DFT results

outward diffusion of B at the Si-terminated C54-TiSi2(111) surface, axes a < b < c, 1.5 B atoms/nm², from its most stable site up to 2.15 Å deep to that on the surface by BEEF-vdW + harmonic transition-state theory on rescaled rev-vdW-DF2 geometries and vibrations (remark: not checked against measurements; the clean surface is partly reconstructed) → base-10 logarithm of the rate constant in s⁻¹ at 200 °C 4.5, base-10 logarithm of the rate constant in s⁻¹ at 300 °C 6.0, base-10 logarithm of the rate constant in s⁻¹ at 400 °C 7.0
H diffusion toward the bulk at the W(110) surface, the most weakly bound atom of an adsorbed layer of 15.8 H atoms/nm² (9 per cell), with the others left on the surface, from its most stable site on the surface to that up to 2.15 Å deep, no tunneling by BEEF-vdW + harmonic transition-state theory on rescaled rev-vdW-DF2 geometries and vibrations (remark: not checked against measurements; rough, as the saddle is mainly a motion of other atoms; the saddle leads to a state with another adatom moved) → base-10 logarithm of the rate constant in s⁻¹ at 200 °C -0.8, base-10 logarithm of the rate constant in s⁻¹ at 300 °C 1.6, base-10 logarithm of the rate constant in s⁻¹ at 400 °C 3.3
phosphosilicate glass with one P to eight Si (modelled as Si32P4O74), reaction P-O + HF → P-F + H-O of one molecule with one P-O bond, at one 1.55 Å bond picked as typical, with the attacked P bonded to 4 O, and the leaving O to 1 P and 1 Si at an angle of 147° to the bond by transition-state theory on r2SCAN+rVV10 (remark: not checked against measurements; the glass is a bond-switching model; other bonds change too; may be several orders of magnitude too high; the highest of 3 saddles; the H passes by way of another atom; a higher saddle may lie on the way; no tunnelling or back reaction) → log10 rate coefficient (s⁻¹, molecule already at the bond, 25 °C) -11.8, reaction rate per bond at 25 °C in equilibrium with a gas reservoir at 1 bar (log10 of the value in s⁻¹) -11.8
amorphous SiOCN with 11% H (modelled as Si40O40N18C10H14), reaction Si-O + HF → Si-F + H-O of one molecule with one Si-O bond, at one 1.64 Å bond picked for a low product, with the attacked Si bonded to 3 O and 1 C, and the leaving O to 2 Si at an angle of 144° to the bond by transition-state theory on r2SCAN+rVV10 (remark: not checked against measurements; the glass is a bond-switching model; may be several orders of magnitude too high; no tunnelling or back reaction) → log10 rate coefficient (s⁻¹, molecule already at the bond, 25 °C) 5.3, reaction rate per bond at 25 °C in equilibrium with a gas reservoir at 1 bar (log10 of the value in s⁻¹) -8.8
HfSiO$_4$ with an amorphous structure, reaction Hf-O + H2 → Hf-H + H-O of one molecule with one Hf-O bond, attack on the Hf of an HfO5 unit at one 2.1 Å bond chosen for a low saddle point, leaving O shared by 3 Hf at 97° and 108° to that bond by transition-state theory on r2SCAN+rVV10 (remark: not checked against measurements; a learned potential made the glass; the search is unsure in glasses with a metal; rough, as the saddle's unstable mode wasn't resolved; the attacked bond doesn't fully break; no tunnelling or back reaction) → log10 rate coefficient (s⁻¹, molecule already at the bond, 400 °C) 4.4, reaction rate per bond at 400 °C in equilibrium with a gas reservoir at 1 bar (log10 of the value in s⁻¹) -1.3, log10 rate coefficient (s⁻¹, molecule already at the bond, 900 °C) 7.4, reaction rate per bond at 900 °C in equilibrium with a gas reservoir at 1 bar (log10 of the value in s⁻¹) 2.0
a-SiBCN containing 8 at.% H (Si$_{28}$B$_{24}$N$_{54}$C$_8$H$_{10}$ cell), reaction B-N + H2 → B-H + H-N of one molecule with one B-N bond, at one 1.4 Å bond picked as typical, with the attacked B bonded to 2 N and 1 C, and the leaving N to 1 H, 1 B and 1 Si at angles of 120° and 123° to the bond by transition-state theory on r2SCAN+rVV10 (remark: not checked against measurements; the glass is a bond-switching model; this glass's gap and easiest reactions may be those of defects; the attacked bond doesn't fully break; no tunnelling or back reaction) → log10 rate coefficient (s⁻¹, molecule already at the bond, 400 °C) -4.9, reaction rate per bond at 400 °C in equilibrium with a gas reservoir at 1 bar (log10 of the value in s⁻¹) -8.2, log10 rate coefficient (s⁻¹, molecule already at the bond, 900 °C) 1.4, reaction rate per bond at 900 °C in equilibrium with a gas reservoir at 1 bar (log10 of the value in s⁻¹) -1.9
O in-diffusion at Al-terminated Al$_3$Ta(110), weakest-bound of 7 O adatoms per supercell (10.0 atoms/nm²), from its preferred subsurface site in the top 2.15 Å to its preferred site 2.15 to 5 Å below the surface, others still adsorbed by r2SCAN+rVV10 + harmonic transition-state theory on rescaled rev-vdW-DF2 geometries and vibrations (remark: not checked against measurements; metastable, as a structure with another adatom moved lies over 1 eV lower) → base-10 logarithm of the rate constant in s⁻¹ at 200 °C -11.7, base-10 logarithm of the rate constant in s⁻¹ at 300 °C -7.4, base-10 logarithm of the rate constant in s⁻¹ at 400 °C -4.4
SrTiO$_3$ with an amorphous structure, reaction Sr-O + H2O → Sr-OH + H-O of one molecule with one Sr-O bond, for one 2.76 Å bond chosen for a low-energy transition state, attacked Sr bonded to 7 O, leaving O bonded to 2 Ti and 2 Sr at 93°, 95° and 135° to that bond by transition-state theory on r2SCAN+rVV10 (remark: not checked against measurements; a learned potential made the glass; other bonds change too; may be several orders of magnitude too high; the search is unsure in glasses with a metal; the attacked bond doesn't fully break; no tunnelling or back reaction) → log10 rate coefficient (s⁻¹, molecule already at the bond, 25 °C) 10.7, reaction rate per bond at 25 °C in equilibrium with a gas reservoir at 1 bar (log10 of the value in s⁻¹) 10.7
outward diffusion of N at the Mo(111) surface, 1.9 N atoms/nm², from its most stable site up to 2.15 Å deep to that on the surface by rev-vdW-DF2 + harmonic transition-state theory → base-10 logarithm of the rate constant in s⁻¹ at 200 °C -1.6, base-10 logarithm of the rate constant in s⁻¹ at 300 °C 1.0, base-10 logarithm of the rate constant in s⁻¹ at 400 °C 2.8
a-SiO$_2$ with OH:Si = 1:6 (Si$_{36}$O$_{75}$H$_6$ cell), reaction Si-O + H2O → Si-OH + H-O of one molecule with one Si-O bond, single reaction site picked for a low TS: breaking bond 1.63 Å, first shell of attacked Si 4 O, first shell of leaving O 2 Si, angle at leaving atom 138° by transition-state theory on r2SCAN+rVV10 (remark: not checked against measurements; the glass is a bond-switching model; may be several orders of magnitude too high; no tunnelling or back reaction) → log10 rate coefficient (s⁻¹, molecule already at the bond, 25 °C) 0.4, reaction rate per bond at 25 °C in equilibrium with a gas reservoir at 1 bar (log10 of the value in s⁻¹) -0.2
inward diffusion of B at the Al/Ni-terminated NiAl(110) surface, 1.4 B atoms/nm², from its most stable site up to 2.15 Å deep to that 2.15 to 4.3 Å deep by r2SCAN+rVV10 + harmonic transition-state theory on rescaled rev-vdW-DF2 geometries and vibrations (remark: not checked against measurements) → base-10 logarithm of the rate constant in s⁻¹ at 200 °C 1.2, base-10 logarithm of the rate constant in s⁻¹ at 300 °C 3.3, base-10 logarithm of the rate constant in s⁻¹ at 400 °C 4.7
O migration toward the Co/Si-terminated (100) face of CoSi from just beneath it, 1.3 O/nm², subsurface (≤ 2.15 Å deep) → surface, most stable site of each by rev-vdW-DF2 + harmonic transition-state theory (remark: not checked against measurements) → base-10 logarithm of the rate constant in s⁻¹ at 200 °C 9.3, base-10 logarithm of the rate constant in s⁻¹ at 300 °C 10.0, base-10 logarithm of the rate constant in s⁻¹ at 400 °C 10.4
gas-phase reaction NHCHCHNH → NHCHCN + H2 by transition-state theory on ωB97M-V//PBE0-D3(BJ) with Lindemann falloff (remark: this method missed its lab check on main-group rates) → log10 k(T, p) in s⁻¹ for T = 300 °C, p = 100 Pa, bath gas N$_2$ -23.2
out-diffusion of nitrogen at the (10$\bar{1}$0) face of ruthenium, 1.4 N nm⁻², initial state: lowest-energy site 2.15–4.3 Å deep, final state: lowest-energy site ≤ 2.15 Å deep by rev-vdW-DF2 + harmonic transition-state theory → base-10 logarithm of the rate constant in s⁻¹ at 200 °C -0.8, base-10 logarithm of the rate constant in s⁻¹ at 300 °C 1.5, base-10 logarithm of the rate constant in s⁻¹ at 400 °C 3.2
inward diffusion of N at the Ta(110) surface, 1.6 N atoms/nm², from its most stable site on the surface to that up to 2.15 Å deep by RPBE + harmonic transition-state theory on rescaled rev-vdW-DF2 geometries and vibrations → base-10 logarithm of the rate constant in s⁻¹ at 200 °C -2.5, base-10 logarithm of the rate constant in s⁻¹ at 300 °C 0.2, base-10 logarithm of the rate constant in s⁻¹ at 400 °C 2.1
amorphous Al2SiO5, reaction Al-O + H2O → Al-OH + H-O of one molecule with one Al-O bond, at one 1.87 Å bond picked as typical, with the attacked Al bonded to 5 O, and the leaving O to 4 Al at angles of 84°, 123° and 138° to the bond by transition-state theory on r2SCAN+rVV10 (remark: not checked against measurements; a learned potential made the glass; other bonds change too; the search is unsure in glasses with a metal; the highest of 2 saddles; includes the molecule's move from another atom, where it may react more easily; no tunnelling or back reaction) → log10 rate coefficient (s⁻¹, molecule already at the bond, 400 °C) -2.7, log10 rate coefficient (s⁻¹, molecule already at the bond, 900 °C) 4.3
hydrogenated silicon nitride glass (SiN:H, H atomic fraction 20%) represented by Si$_{44}$N$_{62}$H$_{26}$, reaction Si-H + HBr → Si-Br + H2 of one molecule with one Si-H bond, at one 1.48 Å bond selected for a low transition-state energy, attacked Si coordinated by H (1.48 Å) and three N (1.72, 1.73 and 1.75 Å), leaving H by 1 Si by transition-state theory on r2SCAN+rVV10 (remark: not checked against measurements; the glass is a bond-switching model; may be several orders of magnitude too high; no tunnelling or back reaction) → log10 rate coefficient (s⁻¹, molecule already at the bond, 25 °C) -11.8, reaction rate per bond at 25 °C in equilibrium with a gas reservoir at 1 bar (log10 of the value in s⁻¹) -11.8
out-diffusion of nitrogen at the (100) face of rhodium, 1.7 N/nm², subsurface (≤ 2.15 Å deep) → surface, most stable site of each by rev-vdW-DF2 + harmonic transition-state theory → base-10 logarithm of the rate constant in s⁻¹ at 200 °C 12.0, base-10 logarithm of the rate constant in s⁻¹ at 300 °C 12.2, base-10 logarithm of the rate constant in s⁻¹ at 400 °C 12.3
gas-phase reaction Al(CH2CHCH2)Cl2 → Al(CH2CHCH)Cl + HCl by transition-state theory on CCSD(T)//PBE0-D3(BJ) with Lindemann falloff (remark: the same calculation in ωB97M-V missed its lab check on main-group rates; the saddle lies below the separated products) → log10 k(T, p) in s⁻¹ for T = 300 °C, p = 100 Pa, bath gas N$_2$ -7.9
F in-diffusion at Si-terminated NiSi$_2$(111), 2.0 fluorine atoms nm⁻², surface to subsurface (depth ≤ 2.58 Å), most stable site in each region by BEEF-vdW + harmonic transition-state theory on rescaled rev-vdW-DF2 geometries and vibrations (remark: not checked against measurements; a whole plane shifted sideways, so it may depend on the slab's size; a lower route may have been missed) → base-10 logarithm of the rate constant in s⁻¹ at 200 °C -34.9, base-10 logarithm of the rate constant in s⁻¹ at 300 °C -26.7, base-10 logarithm of the rate constant in s⁻¹ at 400 °C -20.9
normal-density SiO$_2$ continuous random network generated by bond switching, reaction Si-O + HF → Si-F + H-O of one molecule with one Si-O bond, a single 1.64 Å bond, picked for its low product energy, between the attacked Si (bound to 4 O) and the leaving O (bound to 2 Si, bond angle 143°) by transition-state theory on r2SCAN+rVV10 (remark: not checked against measurements; the glass is a bond-switching model; may be several orders of magnitude too high; no tunnelling or back reaction) → log10 rate coefficient (s⁻¹, molecule already at the bond, 25 °C) -2.9, reaction rate per bond at 25 °C in equilibrium with a gas reservoir at 1 bar (log10 of the value in s⁻¹) -3.7
amorphous GeS2, reaction S-S + HF → S-F + H-S of one molecule with one S-S bond, at one 2.06 Å bond picked for a low transition state, with the attacked S bonded to 2 S, and the leaving S to 1 S and 1 Ge at an angle of 96° to the bond by transition-state theory on r2SCAN+rVV10 (remark: not checked against measurements; a learned potential made the glass; other bonds change too; may be several orders of magnitude too high; no tunnelling or back reaction) → log10 rate coefficient (s⁻¹, molecule already at the bond, 25 °C) -24.3, reaction rate per bond at 25 °C in equilibrium with a gas reservoir at 1 bar (log10 of the value in s⁻¹) -25.0
outward diffusion of N at the ferromagnetic Co(0001) surface, 2.1 N/nm², subsurface (≤ 2.15 Å deep) → surface, most stable site of each by RPBE + harmonic transition-state theory on rescaled rev-vdW-DF2 geometries and vibrations → base-10 logarithm of the rate constant in s⁻¹ at 200 °C 8.8, base-10 logarithm of the rate constant in s⁻¹ at 300 °C 9.5, base-10 logarithm of the rate constant in s⁻¹ at 400 °C 10.1
the gas-phase reaction Ti(CH3CH(CH3)O)4 → TiH(CH3CH(CH3)O)3 + CH3C(CH3)O by transition-state theory on PBE0-D3(BJ) with Lindemann falloff (remark: the same calculation in ωB97M-V missed its lab check on main-group rates; the saddle lies below the separated products) → log10 k(T, p) in s⁻¹ for T = 300 °C, p = 100 Pa, bath gas N$_2$ -4.5
inward diffusion of N at the Ir(111) surface, 1.7 N atoms/nm², from its most stable site on the surface to that up to 2.15 Å deep by BEEF-vdW + harmonic transition-state theory on rescaled rev-vdW-DF2 geometries and vibrations → base-10 logarithm of the rate constant in s⁻¹ at 200 °C -8.9, base-10 logarithm of the rate constant in s⁻¹ at 300 °C -5.1, base-10 logarithm of the rate constant in s⁻¹ at 400 °C -2.4
gas-phase reaction Al(N(CH3)2)2(CH3O) → AlH(N(CH3)2)2 + HCHO by transition-state theory on ωB97M(2)//PBE0-D3(BJ) with Lindemann falloff (remark: the same calculation in ωB97M-V missed its lab check on main-group rates) → log10 k(T, p) in s⁻¹ for T = 300 °C, p = 100 Pa, bath gas N$_2$ -6.3
glassy SiO_x at x = 1.75 (Si$_{40}$O$_{70}$ structural model), reaction Si-Si + HF → Si-F + H-Si of one molecule with one Si-Si bond, at one 2.35 Å bond picked for a low product, with the attacked Si bonded to 3 O and 1 Si, and the leaving Si to 3 O and 1 Si at angles of 106°, 111° and 113° to the bond by transition-state theory on r2SCAN+rVV10 (remark: not checked against measurements; the glass is a bond-switching model; other bonds change too; may be several orders of magnitude too high; no tunnelling or back reaction) → log10 rate coefficient (s⁻¹, molecule already at the bond, 25 °C) -14.6, reaction rate per bond at 25 °C in equilibrium with a gas reservoir at 1 bar (log10 of the value in s⁻¹) -14.6
H migration toward the Al/Ir-terminated (110) face of IrAl from just beneath it, the most weakly bound atom of an adsorbed layer of 9.8 H atoms/nm² (5 per cell), with the others left on the surface, from its most stable site 2.15 to 4.3 Å deep to that up to 2.15 Å deep, no tunneling by BEEF-vdW + harmonic transition-state theory on rescaled rev-vdW-DF2 geometries and vibrations (remark: not checked against measurements) → base-10 logarithm of the rate constant in s⁻¹ at 200 °C 10.6, base-10 logarithm of the rate constant in s⁻¹ at 300 °C 11.1, base-10 logarithm of the rate constant in s⁻¹ at 400 °C 11.4
gas-phase reaction Al(CH3CH(CH2)CH3)I2 → AlHI2 + CH3C(CH2)CH3 by transition-state theory on r2SCAN-D4//PBE0-D3(BJ) with Lindemann falloff (remark: the same calculation in ωB97M-V missed its lab check on main-group rates; the saddle lies below the separated products) → log10 k(T, p) in s⁻¹ for T = 300 °C, p = 100 Pa, bath gas N$_2$ 3.6
gas-phase reaction Al(CH3CH(CH2)CH3)2(acac) → Al(CH3CH(CH2)CH3)(acac)(CH3) + CH3CHCH2, acac: acetylacetonate by transition-state theory on CCSD(T)//PBE0-D3(BJ) with Lindemann falloff (remark: the same calculation in ωB97M-V missed its lab check on main-group rates) → log10 k(T, p) in s⁻¹ for T = 300 °C, p = 100 Pa, bath gas N$_2$ -9.2
p-OSG (SiCOH) with 2 CH3 per 3 Si (cell composition Si$_{27}$C$_{18}$O$_{45}$H$_{54}$), reaction Si-CH3 + NH3 → Si-NH2 + CH4 of one molecule with one Si-CH3 bond, single typical site: bond length 1.84 Å, Si under attack with 3 O and 1 C neighbors, departing C with 3 H and 1 Si neighbors and angles to the bond of 111°, 111° and 112° by transition-state theory on r2SCAN+rVV10 (remark: not checked against measurements; the glass is a bond-switching model; may be several orders of magnitude too high; no tunnelling or back reaction) → log10 rate coefficient (s⁻¹, molecule already at the bond, 25 °C) -29.7, reaction rate per bond at 25 °C in equilibrium with a gas reservoir at 1 bar (log10 of the value in s⁻¹) -31.6
inward diffusion of O at the Al-terminated γ-TiAl(110) surface, indices of the four-atom cell, 1.5 O atoms/nm², from its most stable site on the surface to that up to 2.15 Å deep by r2SCAN+rVV10 + harmonic transition-state theory on rescaled rev-vdW-DF2 geometries and vibrations (remark: not checked against measurements; the slab may have a lower magnetic state) → base-10 logarithm of the rate constant in s⁻¹ at 200 °C -6.6, base-10 logarithm of the rate constant in s⁻¹ at 300 °C -3.2, base-10 logarithm of the rate constant in s⁻¹ at 400 °C -0.8